Calculated properties

Calculations on TaRuP in P-62m with DFT (r2SCAN) yield an atomic volume of 14.1 Å3/atom.
Calculations on monoclinic silicon pyrophosphate with DFT (r2SCAN) yield a B0 of 86 GPa.
With DFT (r2SCAN), we obtain for Sc2ZrAl in P4/mmm, no. 123 a modulus of elasticity in shear of 48.4 GPa, an elastic modulus (E) of 120 GPa, a Poisson ratio (ν) of 0.24, a density of 3.98 g/cm3, a bulk modulus −V(∂P/∂V) of 78.0 GPa and a universal anisotropy index (5G_V/GR + KV/KR − 6) of 2.4.
With DFT (r2SCAN), we obtain for Pd3Pt5 in P4/mmm, no. 123 a logarithmic derivative of the magnetic moment with respect to volume of 6.71 and a bulk modulus −V(∂P/∂V) of 232 GPa.